First-principles data

Ge2SiTi3Zr3 (P-62m), (10-10) face, 6.1 Å thick film by r2SCAN => mean density of states in a window of roughly ±0.2 eV centred on E_F 1.228 states/eV per atom
As2In5NP2 (Cm), (010) face, 6.1 Å thick film by HSE06 => EA 4.02 eV
Y3Ag3Si2Ge (P-62m), (10-10) surface, 6.0 Å film by HSE06 (remark: doubtful: it includes the strain energy of another functional's geometry) => surface energy γ 1.55 J/m²
IrKS2 (R3m), Sb atom occupying a S lattice site (SbS) (site 1 of 2), 1 out of 14 by rev-vdW-DF2 => ΔE_sub 2.65 eV